Calculated properties

| Formula | Space group | System | Method | Result |
|---|---|---|---|---|
| Hf2Ni | I4/mcm | (100) surface, 9.5 Å film | HSE06 hybrid DFT | N(E) within ~0.2 eV of EF 1.046 states/eV per atom |
| HgBeS2 (11-20) surface | R3m, No. 160 | 3.7 Å thick film | r²SCAN+D4 | surface formation energy 0.24 J m⁻² |
| Zn4HgS3Te2 (11-20) surface | R3m, No. 160 | 4.1 Å thick film | HSE06 hybrid DFT | calculated direct gap Eg,dir 3.126 eV |
| Ta2NbVN4 | P-6m2 | Mo substituting for V, 1 in 4 | BEEF-vdW | substitution energy 1.26 eV |